Simulation summary

r2SCAN+rVV10 predicts that RuGa2 (010) [Fddd]/Ge2Sb2Te5 (0001) [P-3m1] has an ideal work of separation of 1.09 J/m², a shortest distance across the interface of 2.65 Å and an interface dipole of 0.614 eV.

r2SCAN+rVV10 with HSE06 band edges gives Mo0.25W0.75S2 on PtSeS a conduction band offset ΔE_c (positive if lower in the bottom layer) of 0.685 eV.